{"formula": "melt-quenched amorphous zinc gallium silicon tin oxide (Zn0.52Ga0.23Si0.13Sn0.12O1.365)", "xc": "r2SCAN with HSE06's shift", "remark": "a learned potential made the glass", "refractive index at 633 nm": 1.912}